Calculated properties

## HfTiO4 [I41md]
CHGNet 0.3.0 (machine-learned potential) results
remark: doubtful: the cell and its end members may not have kept one structure
enthalpy of mixing ΔH_mix from the P42/mnm end members TiO2 and HfO2: 13.46 meV/atom